Calculated properties

[PW91] In2CO (11-20) (P3m1), 7.4 Å thick film (remark: doubtful: it includes the strain energy of another functional's geometry): surface energy γ = 0.87 J m-2